## Se5Te (C2)
r²SCAN with independent particles and HSE06's gap results
variation of the optical absorption onset with polarisation: 0.27 eV
IPA optical dielectric constant: 18.72
photovoltaic efficiency limit for an absorber thickness of 500 nm: 29.4 %
abs. coeff. (589 nm): 35.31 per μm